Simulation summary

a mean-field microkinetic model on RPBE//rev-vdW-DF2 (worse than guessing on published processes) run on thermal ALD of Ir on Ir(111) from Ir(C2H4)2(acac), then (CH3)3CNH2, doses: 10 Pa for 2 s then 100 Pa for 10 s, with 5 s purges, acac: acetylacetonate (remark: this model missed its lab check; the model has no sink for the precursor's carbon, so any that stays limits growth; no growth of Ir, with solid C favoured; that may be false, as this functional puts deposition too far uphill) finished: net Ir deposition per ALD cycle at 300 °C = 0.00 atoms/nm², net Ir deposition per ALD cycle at 400 °C = 0.00 atoms/nm²